trigonal MgCd$_{2}$SnS$_{4}$ (space group P3m1) by r2SCAN (remark: doubtful) -> reciprocal of the direction-averaged inverse hole effective mass 2.857 mₑ
CuAu-ordered GaAlN$_{2}$ by PBE+D3(BJ) (remark: doubtful: the result may owe much to the strain of another method's geometry) -> theoretical minimum direct band gap 3.121 eV
orthorhombic VSbO$_{5}$ (space group Amm2), under +4.5% shear between [001] and [010] by PBE -> strain energy per atom -0.139 meV/atom, shearing stress 0.252 GPa
low clinoenstatite MgSiO$_{3}$, biaxially strained by +1.6% in the (010) plane, cell otherwise fixed by mBJ -> m$_{e}$* 0.49 mₑ